First-principles data

crystal; system; method; maximum PKA displacement at a recoil energy of 11.9 eV [Å]; maximum PKA displacement at a recoil energy of 17.2 eV [Å]; maximum PKA displacement at a recoil energy of 20.6 eV [Å]; maximum PKA displacement at a recoil energy of 24.8 eV [Å]; maximum PKA displacement at a recoil energy of 29.7 eV [Å]; maximum PKA displacement at a recoil energy of 35.7 eV [Å]
Si2N2O; recoiling Si atom, sinoite structure, axes c < b < a, bonded to 3 N and 1 O, 200-atom cell at 0 K, kicked along [0.4 -1 0.14], 32° from pointing at a bonded neighbour, on a line that passes 0.5 Å from the Si atom 3.0 Å ahead; r2SCAN molecular dynamics; 0.94; 1.26; 1.41; 1.56; 1.68; 1.81